{"compound": "unsupported 8-cation-layer (001) slab cleaved from ferroelectric o-HfO₂ (Pca21)", "system": "polar axis: c, substitution: O → 2 F, substitutions per face per cell: 2, cell area: 26 Å², face labels: by as-cut polarization", "method": "r2SCAN+rVV10", "remark": "not checked against measurements", "energy of the crystal that it was cut from relative to the bulk monoclinic (P21/c) phase [meV per cation]": 44.8}
{"compound": "vacuum-separated Hf₀.₅Zr₀.₅O₂ (001) slab containing 6 cation planes and constructed from the tetragonal structure (space group P42/nmc)", "system": "indexed on a 3.6 × 3.6 × 5.2 Å cell, Hf and Zr in alternate planes, with 1 × (3 O replaced by 2 N) on each face per 26 Å² cell", "method": "r2SCAN on r2SCAN+rVV10 geometries", "remark": "not checked against measurements", "energy of the crystal that it was cut from relative to the bulk monoclinic (P21/c) phase [meV per cation]": 113.7}